Simulation summary

* Sr2AgIn3 (space group Cm): r2SCAN, for the best-conducting or the mean polarisation lowest plasmon energy (best-conducting or mean polarization) 10.91 eV
* ZnNd2Si3 (space group P6/mmm): r2SCAN, for the best-conducting or the mean polarisation (remark: above a zero of ε1 at 1.15 eV that is too damped to count) lowest plasmon energy (best-conducting or mean polarization) 14.89 eV
* Sr4Rh3C5 (space group C2/m), wavelength: 555, thickness: 200: PBEsol, for the best-conducting or the mean polarisation (remark: above a zero of ε1 at 1.51 eV that is too damped to count) lowest plasmon energy (best-conducting or mean polarization) 10.84 eV
* YMg12 (space group I4/mmm): r2SCAN, for the best-conducting or the mean polarisation lowest plasmon energy (best-conducting or mean polarization) 11.08 eV
* Sc5GeTe5 (space group C2/m): r2SCAN+rVV10, for the best-conducting or the mean polarisation lowest plasmon energy (best-conducting or mean polarization) 0.75 eV
* Ta5Ge3B (space group P6_3/mcm): r2SCAN, for the best-conducting or the mean polarisation (remark: above a zero of ε1 at 1.31 eV that is too damped to count) lowest plasmon energy (best-conducting or mean polarization) 21.74 eV
* V5SiB2 T2 phase, wavelength: 430, thickness: 10: r2SCAN, for the best-conducting or the mean polarisation (remark: above a zero of ε1 at 0.42 eV that is too damped to count) lowest plasmon energy (best-conducting or mean polarization) 22.36 eV
* MnNb3S6 (space group P6322): r2SCAN, for the best-conducting or the mean polarisation lowest plasmon energy (best-conducting or mean polarization) 0.70 eV
* Mn2Pt5Zn (space group P4/mmm): r2SCAN, for the best-conducting or the mean polarisation (remark: above a zero of ε1 at 1.11 eV that is too damped to count) lowest plasmon energy (best-conducting or mean polarization) 21.95 eV
* Sc3SbSe2 (space group C2/c): r2SCAN, for the best-conducting or the mean polarisation (remark: above a zero of ε1 at 1.48 eV that is too damped to count) lowest plasmon energy (best-conducting or mean polarization) 17.37 eV
* InLaO (space group P4/nmm): r2SCAN, for the best-conducting or the mean polarisation (remark: above a zero of ε1 at 5.01 eV that is too damped to count) lowest plasmon energy (best-conducting or mean polarization) 12.76 eV
* AlSc2N (space group C2/c): r2SCAN, for the best-conducting or the mean polarisation (remark: above a zero of ε1 at 2.14 eV that is too damped to count) lowest plasmon energy (best-conducting or mean polarization) 13.54 eV